Computed values

reaction Ir(hfac)(CO)2* → Ir(hfac)(CO)* + CO* on Ir(211) precovered with 5.5 CH3 per nm², 1.82 nm² cell, hfac: hexafluoroacetylacetonate by optB88-vdW//rev-vdW-DF2 (remark: the same calculation in rev-vdW-DF2 missed its lab check on clean surfaces' barriers; the saddle has no imaginary mode on a rigid slab) -> activation barrier from the adsorbed reactant 0.00 eV, energy of the transition state relative to the gas-phase reactant -2.71 eV, energy of the transition state less that on the clean surface, both relative to the gas 1.40 eV
decomposition of surface-bound MoO$_2$Cl$_2$ to surface-bound MoOCl$_2$ and O on Mo(321) with 7.2 coadsorbed CH$_3$ per nm², 1.11 nm² cell by r2SCAN+rVV10//rev-vdW-DF2 (remark: the same calculation in rev-vdW-DF2 missed its lab check on clean surfaces' barriers; the layer rearranges into a higher form than its reference, and a lower one may exist; the saddle has no imaginary mode on a rigid slab; the search may have missed a lower arrangement of the layer) -> activation barrier from the adsorbed reactant 0.47 eV